Simulation summary

Crystal & Case & Method & Remark & Result \\
\hline
F-exchanged Si(110):H (one H per top Si atom) with 7.2 H per nm² converted to F & reaction H(surface) + 1/2 F2(g) → F(surface) + 1/2 H2(g), 1.25 nm² slab cell & RPBE//r²SCAN+rVV10 & r2SCAN+rVV10 missed its lab check on metals & integral reaction energy at this coverage, averaged from zero coverage -3.48 eV \\
initially bare TiN(100) after substitution of 1.4 N/nm² by O & reaction N(surface) + H2O(g) + 1/2 H2(g) → O(surface) + NH3(g), 0.71 nm² slab cell & RPBE//r²SCAN+rVV10 & not checked against measurements & integral reaction energy at this coverage, averaged from zero coverage -0.53 eV \\
F-terminated α-cristobalite SiO$_{2}$(101) surface (4.9 F/nm²) after adsorption of 4.9 HF molecules per nm² & reaction HF(g) → HF(surface, split or whole), 1.63 nm² slab cell & rev-vdW-DF2//r²SCAN+rVV10 & not checked against measurements; a rebuilt layer, which a real surface needn't reach & integral reaction energy at this coverage, averaged from zero coverage -0.53 eV; coverage-averaged reaction energy, 3.7 nm⁻² → this coverage -0.60 eV \\
(010)-oriented NiSi (Pnma axes, b shortest) with 3.5 chlorine atoms per square nanometer adsorbed on its previously bare surface & reaction HCl(g) → Cl(surface) + 1/2 H2(g), 1.13 nm² slab cell & r²SCAN+rVV10 & not checked against measurements; the starting surface has a lower form & integral reaction energy at this coverage, averaged from zero coverage -1.52 eV \\
initially bare monoclinic ZrO2(-111), after adsorbing 5.3 HBr per nm² & reaction HBr(g) → HBr(surface, split or whole), 1.33 nm² cell & rev-vdW-DF2//r²SCAN+rVV10 & not checked against measurements; a rebuilt layer, which a real surface needn't reach & integral reaction energy at this coverage, averaged from zero coverage -1.50 eV; coverage-averaged reaction energy, 3.0 nm⁻² → this coverage -1.13 eV \\
copper (100) surface, bare before adsorption, with 3.9 × 10¹⁴ Cl atoms/cm² adsorbed & reaction Cl(g) → Cl(surface), 1.01 nm² slab cell & RPBE//r²SCAN+rVV10 & r2SCAN+rVV10 missed its lab check & integral reaction energy at this coverage, averaged from zero coverage -2.96 eV \\
rearranged form of bare β-Ga2O3(010), after replacing 2.9 O per nm² by 2 Br each & reaction O(surface) + Br2(g) → 2 Br(surface) + 1/2 O2(g), 1.37 nm² cell & RPBE//r²SCAN+rVV10 & not checked against measurements; a rebuilt layer, which a real surface needn't reach & integral reaction energy at this coverage, averaged from zero coverage -0.43 eV \\
initially pristine (10-10) surface of β-Si$_{3}$N$_{4}$ in which 0.8 nitrogen atoms per nm² have each been exchanged for 3 F & reaction N(surface) + 3 HF(g) → 3 F(surface) + NH3(g), 1.32 nm² slab cell & RPBE//r²SCAN+rVV10 & not checked against measurements; a rebuilt layer, which a real surface needn't reach & integral reaction energy at this coverage, averaged from zero coverage -8.57 eV \\
single-layer MoS$_{2}$ with 2.9 adsorbed O atoms per nm² & reaction H2O(g) → O(surface) + H2(g), 1.40 nm² slab cell & rev-vdW-DF2//r²SCAN+rVV10 & not checked against measurements; this coverage is unstable against its neighbours, or a lower structure was missed & integral reaction energy at this coverage, averaged from zero coverage 1.91 eV \\
HCl/α-Al$_{2}$O$_{3}$(0001) adsorption system (7.3 molecules nm⁻², initially clean surface) & reaction HCl(g) → HCl(surface, split or whole), 1.37 nm² slab cell & HSE06//r²SCAN+rVV10 & not checked against measurements; a rebuilt layer, which a real surface needn't reach & integral reaction energy at this coverage, averaged from zero coverage -1.35 eV; coverage-averaged reaction energy, 5.1 nm⁻² → this coverage -0.24 eV \\
initially bare Mo(110), after adsorbing 7.2 N per nm² & reaction 1/2 N2(g) → N(surface), 0.84 nm² cell & r²SCAN+rVV10 & this method missed its lab check & integral reaction energy at this coverage, averaged from zero coverage -1.92 eV; coverage-averaged reaction energy, 4.8 nm⁻² → this coverage -1.71 eV \\
hydroxylated bixbyite In$_{2}$O$_{3}$(111) surface bearing 3.4 bridging OH/nm², after 0.6 OH/nm² were substituted by Cl & reaction OH(surface) + 1/2 Cl2(g) → Cl(surface) + 1/2 O2(g) + 1/2 H2(g), 1.78 nm² slab cell & r²SCAN+rVV10 & not checked against measurements & integral reaction energy at this coverage, averaged from zero coverage 0.48 eV \\
GaN(0001) with 75% of the surface Ga atoms terminated by NH$_{2}$ and 25% by NH$_{3}$, after replacement of 5.7 NH$_{2}$/nm² with F & reaction NH2(surface) + 1/2 F2(g) → F(surface) + 1/2 N2(g) + H2(g), 1.05 nm² slab cell & HSE06//r²SCAN+rVV10 & not checked against measurements; the polar slab has an unscreened field & integral reaction energy at this coverage, averaged from zero coverage -2.87 eV \\
fluorinated MgO(111), with 13.1 bridging F per nm², after replacing 1.1 O per nm² by 2 F each & reaction O(surface) + 2 HF(g) → 2 F(surface) + H2O(g), 0.92 nm² cell & r²SCAN+rVV10 & not checked against measurements; a rebuilt layer, which a real surface needn't reach & integral reaction energy at this coverage, averaged from zero coverage -0.11 eV \\
TiO$_{2}$(110) (rutile, initially clean) + 3.5 HF(ads) per nm² & reaction HF(g) → HF(surface, split or whole), 1.15 nm² slab cell & rev-vdW-DF2//r²SCAN+rVV10 & not checked against measurements; a rebuilt layer, which a real surface needn't reach; sensitive to the slab's thickness & integral reaction energy at this coverage, averaged from zero coverage -1.41 eV; coverage-averaged reaction energy, 2.6 nm⁻² → this coverage -1.34 eV \\
initially bare Ir(111), after adsorbing 7.9 N per nm² & reaction N(g) → N(surface), 0.76 nm² cell & RPBE//r²SCAN+rVV10 & r2SCAN+rVV10 missed its lab check & integral reaction energy at this coverage, averaged from zero coverage -4.47 eV \\
nickel (100) surface, bare before adsorption, with 4.2 × 10¹⁴ S atoms/cm² adsorbed & reaction S(g) → S(surface), 0.96 nm² slab cell & r²SCAN+rVV10 & this method missed its lab check & integral reaction energy at this coverage, averaged from zero coverage -6.19 eV \\
surface of amorphous InGaZnO$_{4}$, initially clean, on which O atoms at an areal density of 6.0 nm⁻² have each been replaced with 2 Cl & reaction O(surface) + Cl2(g) → 2 Cl(surface) + 1/2 O2(g), 1.16 nm² slab cell & HSE06//r²SCAN+rVV10 & not checked against measurements; a rebuilt layer, which a real surface needn't reach; one patch of a glass that a learned potential made & integral reaction energy at this coverage, averaged from zero coverage -1.20 eV \\
hydroxylated rutile SnO2(110), with 4.7 terminal OH and 4.7 bridging OH per nm², after adsorbing 4.7 HCl per nm² & reaction HCl(g) → HCl(surface, split or whole), 1.29 nm² cell & r²SCAN+rVV10 & not checked against measurements; sensitive to the slab's thickness & integral reaction energy at this coverage, averaged from zero coverage -1.08 eV; coverage-averaged reaction energy, 3.1 nm⁻² → this coverage -1.06 eV \\
originally bare m-HfO$_{2}$(-111) slab with 5.3 S atoms/nm² substituted on O sites & reaction O(surface) + H2S(g) → S(surface) + H2O(g), 1.31 nm² slab cell & RPA@PBEsol//r²SCAN+rVV10 & not checked against measurements & integral reaction energy at this coverage, averaged from zero coverage 0.14 eV \\
diamond(100)(2×1) + 4.0 O/nm², adsorbed on the bare symmetric-dimer surface & reaction 1/2 O2(g) → O(surface), 1.01 nm² slab cell & r²SCAN+rVV10 & this method missed its lab check on metals; a rebuilt layer, which a real surface needn't reach; its electronic state is in doubt; r2SCAN+rVV10's magnetism here may be an artefact & integral reaction energy at this coverage, averaged from zero coverage -2.91 eV; coverage-averaged reaction energy, 1.0 nm⁻² → this coverage -3.13 eV \\
HCl-covered InP(110) (0.7 HCl/nm², initially bare) & reaction HCl(g) → HCl(surface, split or whole), 1.47 nm² slab cell & HSE06//r²SCAN+rVV10 & r2SCAN+rVV10 missed its lab check on metals & integral reaction energy at this coverage, averaged from zero coverage -1.30 eV \\
(0001) face of 4H-SiC, each outermost silicon atom capped by one OH, after exchanging 6.1 OH per square nanometer for fluorine & reaction OH(surface) + HF(g) → F(surface) + H2O(g), 0.98 nm² slab cell & rev-vdW-DF2//r²SCAN+rVV10 & r2SCAN+rVV10 missed its lab check on metals; on the hexagonally stacked one of this polytype's two terraces; the starting surface has a lower form & integral reaction energy at this coverage, averaged from zero coverage -0.20 eV; coverage-averaged reaction energy, 3.1 nm⁻² → this coverage -0.20 eV \\
(111)-oriented bixbyite Y$_{2}$O$_{3}$ hydroxylated to 3.1 bridging OH per nm² and then covered with 2.1 adsorbed HF per nm² & reaction HF(g) → HF(surface, split or whole), 1.94 nm² slab cell & r²SCAN+rVV10 & not checked against measurements & integral reaction energy at this coverage, averaged from zero coverage -2.46 eV; coverage-averaged reaction energy, 1.0 nm⁻² → this coverage -2.51 eV \\
aluminum (110) surface, bare before adsorption, with 6.7 × 10¹⁴ S atoms/cm² adsorbed & reaction S(g) → S(surface), 0.90 nm² slab cell & rev-vdW-DF2//r²SCAN+rVV10 & r2SCAN+rVV10 missed its lab check; a rebuilt layer, which a real surface needn't reach & integral reaction energy at this coverage, averaged from zero coverage -5.08 eV \\
Si$_{0.5}$Ge$_{0.5}$(100)-(2×1), with one H on each dimer atom, after replacing 4.9 H per nm² by I & reaction H(surface) + HI(g) → I(surface) + H2(g), 1.23 nm² slab cell & HSE06//r²SCAN+rVV10 & r2SCAN+rVV10 missed its lab check on metals; one random arrangement of the alloy & integral reaction energy at this coverage, averaged from zero coverage -0.67 eV; coverage-averaged reaction energy, 3.3 nm⁻² → this coverage -0.50 eV \\
initially bare Ag(111), after adsorbing 1.2 I per nm² & reaction HI(g) → I(surface) + 1/2 H2(g), 0.86 nm² cell & rev-vdW-DF2//r²SCAN+rVV10 & r2SCAN+rVV10 missed its lab check & integral reaction energy at this coverage, averaged from zero coverage -1.48 eV \\
initially bare Pt(111), after adsorbing 1.2 Br per nm² & reaction Br(g) → Br(surface), 0.80 nm² cell & r²SCAN+rVV10 & this method missed its lab check; r2SCAN+rVV10's magnetism here may be an artefact & integral reaction energy at this coverage, averaged from zero coverage -2.94 eV \\
initially bare AlN(10-10), after adsorbing 8.6 H per nm² & reaction H(g) → H(surface), 0.93 nm² cell & r²SCAN+rVV10 & not checked against measurements & integral reaction energy at this coverage, averaged from zero coverage -3.23 eV \\
clean RuAl(110) surface after uptake of 1.0 I atoms/nm² & reaction 1/2 I2(g) → I(surface), 1.00 nm² slab cell & rev-vdW-DF2//r²SCAN+rVV10 & r2SCAN+rVV10 missed its lab check; its electronic state is in doubt; r2SCAN+rVV10's magnetism here may be an artefact & integral reaction energy at this coverage, averaged from zero coverage -2.13 eV \\
ruthenium (10-10) surface, bare before adsorption, with 6.5 × 10¹⁴ O atoms/cm² adsorbed & reaction 1/2 O2(g) → O(surface), 0.92 nm² slab cell & RPBE//r²SCAN+rVV10 & r2SCAN+rVV10 missed its lab check; r2SCAN+rVV10's magnetism here may be an artefact & integral reaction energy at this coverage, averaged from zero coverage -2.30 eV; coverage-averaged reaction energy, 4.4 nm⁻² → this coverage -2.05 eV \\